TaNi2Sb2 (space group Pnma, #62) was studied in r2SCAN+rVV10, where its position of the reflectivity dip equals 630 nm and its dip reflectance equals 45 %.
TlBa2PrCu2O7 (space group P4/mmm, #123) was studied in r2SCAN shifted to the HSE06 gap, where its static refractive index n(0) equals 2.36, its high-frequency dielectric constant equals 5.57, its 589 nm refractive index equals 2.62, its Δn (long-wavelength limit) equals 0.201, its optical birefringence at 589 nm equals 0.397 and its direct absorption onset at α = 1 μm⁻¹ equals 2.41 eV.